Calculations on Ni₂₀GaGe₂B₆ (Fm3̄m) with DFT (r2SCAN) yield a density of 8.58 g/cm^3, an atomisation energy per atom of 5.14 eV atom⁻¹ and a total density of states (TDOS) at EF of 0.544 per eV per atom.
Calculations on Pb₃CuRu₄O₁₄ (R3̄m) with DFT-PBEsol yield a density of 8.35 g/cm^3 and a total density of states (TDOS) at EF of 0.73 per eV per atom.
Calculations on BeAl₂SnN₄ (Pmn2₁) with DFT (r2SCAN) yield a density of 4.61 g/cm^3, an energy above the convex hull of competing phases of 38 meV atom⁻¹ and an atomisation energy per atom of 5.21 eV atom⁻¹.
Calculations on CdSb₂ (I4₁22) with r²SCAN+rVV10 yield a density of 6.26 g/cm^3, an energy above the convex hull of competing phases of 20 meV atom⁻¹ and an atomisation energy per atom of 2.32 eV atom⁻¹.
Calculations on Lu₂ScSiC (Cmcm) with DFT (r2SCAN) yield a density of 7.54 g/cm^3, an atomisation energy per atom of 5.65 eV atom⁻¹ and a total density of states (TDOS) at EF of 0.391 per eV per atom.
Calculations on AlHfTaN₄ (P2₁/c) with DFT (r2SCAN) yield a density of 10.13 g/cm^3, an energy above the convex hull of competing phases of 106 meV atom⁻¹, an atomisation energy per atom of 6.76 eV atom⁻¹ and a total density of states (TDOS) at EF of 0.01 per eV per atom.
Calculations on Ti₄Ge₇TcF₃₂ (Pm) with r²SCAN+rVV10 yield a density of 3.69 g/cm^3, an energy above the convex hull of competing phases of 68 meV atom⁻¹ and an atomisation energy per atom of 4.70 eV atom⁻¹.
With DFT (r2SCAN), we obtain for K₂W₄O₁₃ (P3̄) a density of 6.16 g/cm^3, an energy above the convex hull of competing phases of -7 meV atom⁻¹ and an atomisation energy per atom of 6.08 eV atom⁻¹.